DFT results

* one Cr atom adsorbed on clean p(2×2)-reconstructed Si(100) with asymmetric dimers: HSE06+D3(BJ)//r2SCAN+rVV10 (remark: the same calculation in r2SCAN+rVV10 missed its lab check on metal adatoms; the adatom is metastable, as it's lower once it enters or rearranges the surface; D3's coefficients switch near this geometry) adsorption energy from the free atom (negative if bound) -2.471 eV
* gas-phase silylation Rh(MeCp)(chd) + SiH4 → Rh(SiH3)(chd) + MeCpH, MeCpH: 1-methylcyclopentadiene, chd: 1,3-cyclohexadiene: PW6B95-D3(BJ)//ωB97X-D3(BJ) (remark: not checked against measurements) reaction enthalpy at 298 K 193.8 kJ/mol
* non-crystalline In-Ga oxide of metal composition In:Ga = 1:5, Ga atom (bonded to 4 O; to 5 O without the defect; 2.24 Å from the defect) at an O vacancy holding one H (charge -1; as H on metal; the missing O was bonded to 1 In and 2 Ga; nearest metals Ga at 1.6 Å, In at 1.7 Å, Ga at 2.2 Å, Ga at 3.3 Å and In at 3.4 Å): r²SCAN (remark: not checked against measurements; a learned potential made the glass; metals trap two of the electrons, and in HSE06 such forms are almost never as stable as charge +1; includes a lasting rearrangement of the glass; without the cell's charged background, about 0.2 eV higher per unit of positive charge; with the core hole its sign may differ) initial-state Ga 1s binding-energy shift (relative to its element's mean in the defect-free film) 0.62 eV, initial-state Ga 1s binding-energy shift (relative to the same atom without the defect) 0.47 eV
* amorphous mixed oxide of indium, gallium and zinc in the atomic proportions 3:1:1, Ga atom (neighbours O at 1.80, 1.84, 1.87 and 1.92 Å; nearest metal Zn at 2.91 Å; 5.99 Å from the defect) at an O vacancy holding one H (charge 0; as H on metal; the missing O was bonded to 2 In and 2 Zn; nearest metals Zn at 1.8 Å, In at 2.1 Å, Zn at 2.5 Å, In at 2.5 Å and Zn at 3.7 Å): LAK on r2SCAN geometries (remark: not checked against measurements; a learned potential made the glass; it may ionize in a larger cell; the isotropic part lacks core polarization; this form is never the stable one in HSE06) isotropic ⁶⁹Ga hyperfine coupling 142 MHz, principal ⁶⁹Ga hyperfine value (smallest in size) 137 MHz, principal ⁶⁹Ga hyperfine value (middle in size) 138 MHz, principal ⁶⁹Ga hyperfine value (largest in size) 150 MHz